Relaxed structures from a DFT study of the reaction SiH3CH3(g) → SiH2CH3* + H* (dissociative adsorption) at the two atoms of one dimer (bare Ge and bare Ge) on clean Si(001)-2×1, with its top two layers of Ge

They can include metastable forms and reference structures, such as a clean host or a free molecule. Learned potentials proposed many of the starting structures, and made any amorphous part.

A slab (CGe32H38Si81), relaxed in r2SCAN+rVV10 with the first 64 atoms held:
152
Lattice="15.3748 0 0 0 15.3748 0 0 0 27.5" pbc="T T F"
H 1.922 0.789 6
H 5.766 0.789 6
H 9.609 0.789 6
H 13.453 0.789 6
H 1.922 3.055 6
H 5.766 3.055 6
H 9.609 3.055 6
H 13.453 3.055 6
H 1.922 4.633 6
H 5.766 4.633 6
H 9.609 4.633 6
H 13.453 4.633 6
H 1.922 6.899 6
H 5.766 6.899 6
H 9.609 6.899 6
H 13.453 6.899 6
H 1.922 8.476 6
H 5.766 8.476 6
H 9.609 8.476 6
H 13.453 8.476 6
H 1.922 10.742 6
H 5.766 10.742 6
H 9.609 10.742 6
H 13.453 10.742 6
H 1.922 12.32 6
H 5.766 12.32 6
H 9.609 12.32 6
H 13.453 12.32 6
H 1.922 14.586 6
H 5.766 14.586 6
H 9.609 14.586 6
H 13.453 14.586 6
Si 1.922 1.922 6.968
Si 5.766 1.922 6.968
Si 9.609 1.922 6.968
Si 13.453 1.922 6.968
Si 1.922 5.766 6.968
Si 5.766 5.766 6.968
Si 9.609 5.766 6.968
Si 13.453 5.766 6.968
Si 1.922 9.609 6.968
Si 5.766 9.609 6.968
Si 9.609 9.609 6.968
Si 13.453 9.609 6.968
Si 1.922 13.453 6.968
Si 5.766 13.453 6.968
Si 9.609 13.453 6.968
Si 13.453 13.453 6.968
Si 0 1.922 8.327
Si 3.844 1.922 8.327
Si 7.687 1.922 8.327
Si 11.531 1.922 8.327
Si 0 5.766 8.327
Si 3.844 5.766 8.327
Si 7.687 5.766 8.327
Si 11.531 5.766 8.327
Si 0 9.609 8.327
Si 3.844 9.609 8.327
Si 7.687 9.609 8.327
Si 11.531 9.609 8.327
Si 0 13.453 8.327
Si 3.844 13.453 8.327
Si 7.687 13.453 8.327
Si 11.531 13.453 8.327
Si 3.883 -0.001 9.686
Si 11.569 0 9.69
Si 15.359 0.001 9.683
Si 3.857 3.843 9.681
Si 7.65 3.843 9.685
Si 11.546 3.843 9.681
Si 15.335 3.843 9.689
Si 3.883 7.688 9.686
Si 7.675 7.69 9.677
Si 11.568 7.687 9.689
Si 15.359 7.687 9.683
Si 3.858 11.531 9.681
Si 7.65 11.531 9.688
Si 11.544 11.531 9.682
Si 15.335 11.531 9.688
Si 7.676 15.373 9.678
Si 1.934 0 10.976
Si 9.619 0.001 10.981
Si 1.91 3.843 10.979
Si 9.599 3.842 10.975
Si 1.934 7.687 10.976
Si 9.616 7.69 10.977
Si 1.91 11.531 10.977
Si 9.598 11.53 10.981
Si 13.473 0.003 11.114
Si 5.745 3.843 11.103
Si 13.432 3.843 11.113
Si 5.789 7.691 11.101
Si 13.472 7.684 11.114
Si 5.745 11.53 11.108
Si 13.43 11.53 11.111
Si 5.79 15.37 11.101
Si 1.927 1.92 12.309
Si 9.618 1.922 12.308
Si 1.925 5.767 12.308
Si 9.613 5.768 12.297
Si 1.924 9.609 12.307
Si 9.611 9.608 12.313
Si 1.922 13.454 12.306
Si 9.609 13.453 12.31
Si 5.779 1.916 12.479
Si 13.45 1.924 12.503
Si 5.778 5.771 12.479
Si 13.449 5.762 12.502
Si 5.77 9.609 12.491
Si 13.451 9.608 12.495
Si 5.768 13.452 12.49
Si 13.451 13.453 12.495
Ge 3.809 1.776 13.831
Ge 11.465 1.791 13.845
Ge 0.059 2.057 13.846
Ge 7.744 2.066 13.834
Ge 0.057 5.634 13.845
Ge 7.745 5.62 13.831
Ge 3.808 5.914 13.829
Ge 11.457 5.894 13.828
Ge 3.795 9.477 13.84
Ge 0.054 9.744 13.841
Ge 7.741 9.739 13.849
Ge 0.054 13.318 13.843
Ge 7.74 13.316 13.847
Ge 3.793 13.588 13.84
Ge 11.477 13.583 13.846
Ge 11.48 9.471 13.853
Ge 0.975 -0.001 14.68
Ge 8.653 0.003 14.67
Ge 2.922 3.845 14.651
Ge 0.975 7.69 14.679
Ge 8.659 7.678 14.674
Ge 2.876 11.532 14.678
Ge 10.558 11.527 14.687
Ge 10.598 3.846 14.794
Ge 3.344 0 15.529
Ge 11.014 -0.001 15.524
Ge 0.573 3.849 15.511
Ge 8.162 3.844 15.538
Ge 3.345 7.689 15.528
Ge 11.021 7.669 15.526
Ge 0.512 11.531 15.529
Ge 8.19 11.528 15.536
H 11.227 3.849 16.602
H 13.573 1.964 16.726
H 13.311 5.047 16.731
Si 12.489 4.054 17.457
C 13.291 2.398 17.687
H 12.614 1.706 18.19
H 14.197 2.506 18.287
H 11.959 4.631 18.714

A slab (CGe32H38Si81), relaxed in r2SCAN+rVV10 with the first 64 atoms held:
152
Lattice="15.3748 0 0 0 15.3748 0 0 0 27.5" pbc="T T F"
H 1.922 0.789 6
H 5.766 0.789 6
H 9.609 0.789 6
H 13.453 0.789 6
H 1.922 3.055 6
H 5.766 3.055 6
H 9.609 3.055 6
H 13.453 3.055 6
H 1.922 4.633 6
H 5.766 4.633 6
H 9.609 4.633 6
H 13.453 4.633 6
H 1.922 6.899 6
H 5.766 6.899 6
H 9.609 6.899 6
H 13.453 6.899 6
H 1.922 8.476 6
H 5.766 8.476 6
H 9.609 8.476 6
H 13.453 8.476 6
H 1.922 10.742 6
H 5.766 10.742 6
H 9.609 10.742 6
H 13.453 10.742 6
H 1.922 12.32 6
H 5.766 12.32 6
H 9.609 12.32 6
H 13.453 12.32 6
H 1.922 14.586 6
H 5.766 14.586 6
H 9.609 14.586 6
H 13.453 14.586 6
Si 1.922 1.922 6.968
Si 5.766 1.922 6.968
Si 9.609 1.922 6.968
Si 13.453 1.922 6.968
Si 1.922 5.766 6.968
Si 5.766 5.766 6.968
Si 9.609 5.766 6.968
Si 13.453 5.766 6.968
Si 1.922 9.609 6.968
Si 5.766 9.609 6.968
Si 9.609 9.609 6.968
Si 13.453 9.609 6.968
Si 1.922 13.453 6.968
Si 5.766 13.453 6.968
Si 9.609 13.453 6.968
Si 13.453 13.453 6.968
Si 0 1.922 8.327
Si 3.844 1.922 8.327
Si 7.687 1.922 8.327
Si 11.531 1.922 8.327
Si 0 5.766 8.327
Si 3.844 5.766 8.327
Si 7.687 5.766 8.327
Si 11.531 5.766 8.327
Si 0 9.609 8.327
Si 3.844 9.609 8.327
Si 7.687 9.609 8.327
Si 11.531 9.609 8.327
Si 0 13.453 8.327
Si 3.844 13.453 8.327
Si 7.687 13.453 8.327
Si 11.531 13.453 8.327
Si 3.883 -0.001 9.686
Si 11.569 0 9.689
Si 15.36 0.001 9.683
Si 3.857 3.843 9.681
Si 7.65 3.843 9.685
Si 11.545 3.843 9.681
Si 15.335 3.843 9.689
Si 3.883 7.688 9.686
Si 7.675 7.69 9.677
Si 11.569 7.687 9.689
Si 15.359 7.687 9.682
Si 3.857 11.531 9.682
Si 7.649 11.531 9.688
Si 11.543 11.531 9.682
Si 15.334 11.531 9.688
Si 7.676 15.373 9.678
Si 1.934 0 10.976
Si 9.619 0.002 10.979
Si 1.91 3.843 10.979
Si 9.599 3.843 10.975
Si 1.934 7.688 10.976
Si 9.617 7.69 10.976
Si 1.909 11.531 10.978
Si 9.597 11.531 10.982
Si 13.473 0.003 11.113
Si 5.746 3.843 11.103
Si 13.431 3.843 11.112
Si 5.79 7.691 11.101
Si 13.473 7.684 11.113
Si 5.745 11.53 11.108
Si 13.43 11.53 11.11
Si 5.79 15.37 11.101
Si 1.928 1.92 12.309
Si 9.619 1.922 12.306
Si 1.926 5.767 12.307
Si 9.614 5.769 12.297
Si 1.923 9.609 12.308
Si 9.611 9.608 12.313
Si 1.922 13.453 12.306
Si 9.608 13.454 12.309
Si 5.78 1.916 12.478
Si 13.45 1.925 12.502
Si 5.779 5.771 12.479
Si 13.449 5.762 12.5
Si 5.77 9.609 12.49
Si 13.451 9.608 12.494
Si 5.769 13.452 12.49
Si 13.451 13.453 12.493
Ge 3.811 1.775 13.83
Ge 11.465 1.79 13.843
Ge 0.057 2.059 13.845
Ge 7.746 2.065 13.833
Ge 0.057 5.632 13.843
Ge 7.746 5.62 13.831
Ge 3.808 5.914 13.828
Ge 11.458 5.894 13.827
Ge 3.795 9.475 13.841
Ge 0.051 9.745 13.842
Ge 7.741 9.739 13.848
Ge 0.052 13.318 13.842
Ge 7.739 13.316 13.845
Ge 3.794 13.588 13.839
Ge 11.477 13.584 13.845
Ge 11.481 9.47 13.853
Ge 2.922 3.844 14.649
Ge 0.972 0 14.679
Ge 8.655 0.003 14.67
Ge 0.973 7.69 14.679
Ge 8.659 7.678 14.675
Ge 2.875 11.531 14.677
Ge 10.558 11.527 14.684
Ge 10.6 3.845 14.792
Ge 3.343 0 15.528
Ge 11.015 -0.001 15.524
Ge 0.573 3.85 15.51
Ge 8.165 3.843 15.536
Ge 3.343 7.687 15.528
Ge 11.025 7.669 15.526
Ge 0.508 11.532 15.53
Ge 8.19 11.529 15.533
H 11.237 3.837 16.596
H 13.569 1.967 16.77
H 13.307 5.057 16.751
Si 12.481 4.062 17.47
C 13.298 2.418 17.727
H 12.637 1.731 18.256
H 14.214 2.547 18.309
H 11.919 4.643 18.712

A slab (CGe32H38Si81), relaxed in r2SCAN+rVV10 with the first 64 atoms held:
152
Lattice="15.3748 0 0 0 15.3748 0 0 0 27.5" pbc="T T F"
H 1.922 0.789 6
H 5.766 0.789 6
H 9.609 0.789 6
H 13.453 0.789 6
H 1.922 3.055 6
H 5.766 3.055 6
H 9.609 3.055 6
H 13.453 3.055 6
H 1.922 4.633 6
H 5.766 4.633 6
H 9.609 4.633 6
H 13.453 4.633 6
H 1.922 6.899 6
H 5.766 6.899 6
H 9.609 6.899 6
H 13.453 6.899 6
H 1.922 8.476 6
H 5.766 8.476 6
H 9.609 8.476 6
H 13.453 8.476 6
H 1.922 10.742 6
H 5.766 10.742 6
H 9.609 10.742 6
H 13.453 10.742 6
H 1.922 12.32 6
H 5.766 12.32 6
H 9.609 12.32 6
H 13.453 12.32 6
H 1.922 14.586 6
H 5.766 14.586 6
H 9.609 14.586 6
H 13.453 14.586 6
Si 1.922 1.922 6.968
Si 5.766 1.922 6.968
Si 9.609 1.922 6.968
Si 13.453 1.922 6.968
Si 1.922 5.766 6.968
Si 5.766 5.766 6.968
Si 9.609 5.766 6.968
Si 13.453 5.766 6.968
Si 1.922 9.609 6.968
Si 5.766 9.609 6.968
Si 9.609 9.609 6.968
Si 13.453 9.609 6.968
Si 1.922 13.453 6.968
Si 5.766 13.453 6.968
Si 9.609 13.453 6.968
Si 13.453 13.453 6.968
Si 0 1.922 8.327
Si 3.844 1.922 8.327
Si 7.687 1.922 8.327
Si 11.531 1.922 8.327
Si 0 5.766 8.327
Si 3.844 5.766 8.327
Si 7.687 5.766 8.327
Si 11.531 5.766 8.327
Si 0 9.609 8.327
Si 3.844 9.609 8.327
Si 7.687 9.609 8.327
Si 11.531 9.609 8.327
Si 0 13.453 8.327
Si 3.844 13.453 8.327
Si 7.687 13.453 8.327
Si 11.531 13.453 8.327
Si 3.882 0 9.687
Si 7.675 0 9.681
Si 11.569 0 9.688
Si 15.359 0 9.682
Si 3.857 3.844 9.682
Si 7.651 3.844 9.688
Si 11.546 3.842 9.678
Si 15.335 3.844 9.688
Si 3.883 7.687 9.687
Si 7.674 7.688 9.68
Si 11.57 7.687 9.686
Si 15.36 7.687 9.682
Si 3.857 11.531 9.681
Si 7.65 11.531 9.687
Si 11.546 11.533 9.678
Si 15.335 11.531 9.688
Si 1.933 0 10.977
Si 9.621 0.001 10.981
Si 1.909 3.844 10.978
Si 9.603 3.842 10.975
Si 1.934 7.687 10.978
Si 9.621 7.687 10.975
Si 1.909 11.531 10.978
Si 9.602 11.532 10.975
Si 5.786 0 11.106
Si 13.472 0 11.11
Si 5.745 3.845 11.108
Si 13.43 3.844 11.109
Si 5.787 7.687 11.108
Si 13.472 7.688 11.109
Si 5.745 11.53 11.107
Si 13.43 11.53 11.108
Si 1.919 1.922 12.307
Si 9.608 1.923 12.31
Si 1.919 5.766 12.309
Si 9.605 5.761 12.298
Si 1.919 9.609 12.308
Si 9.604 9.613 12.3
Si 1.919 13.453 12.307
Si 9.608 13.452 12.308
Si 5.764 1.922 12.489
Si 13.447 1.923 12.492
Si 5.769 5.766 12.493
Si 13.443 5.766 12.493
Si 5.767 9.609 12.491
Si 13.443 9.609 12.492
Si 5.763 13.453 12.489
Si 13.448 13.452 12.493
Ge 3.791 1.788 13.839
Ge 11.475 1.792 13.849
Ge 0.048 2.055 13.841
Ge 7.735 2.057 13.842
Ge 0.047 5.628 13.842
Ge 7.756 5.627 13.821
Ge 3.794 5.904 13.841
Ge 11.465 5.907 13.839
Ge 3.793 9.477 13.84
Ge 11.467 9.467 13.84
Ge 0.047 9.742 13.84
Ge 7.753 9.746 13.821
Ge 0.049 13.315 13.841
Ge 7.736 13.321 13.84
Ge 3.79 13.591 13.841
Ge 11.475 13.586 13.847
Ge 8.655 0.002 14.68
Ge 2.875 3.846 14.675
Ge 10.548 3.848 14.681
Ge 0.965 7.685 14.68
Ge 2.873 11.533 14.677
Ge 10.552 11.528 14.676
Ge 0.967 15.373 14.677
Ge 8.586 7.687 14.782
Ge 3.335 0.002 15.529
Ge 11.022 0 15.532
Ge 0.508 3.842 15.529
Ge 8.177 3.85 15.523
Ge 3.335 7.69 15.528
Ge 11.022 7.686 15.535
Ge 0.506 11.528 15.528
Ge 8.182 11.526 15.515
H 7.559 7.734 16.4
H 8.724 6.262 17.921
Si 7.88 7.475 17.886
H 9.644 9.178 18.1
H 6.541 7.199 18.459
H 8.056 9.86 18.486
C 8.692 8.982 18.596
H 8.889 8.826 19.66
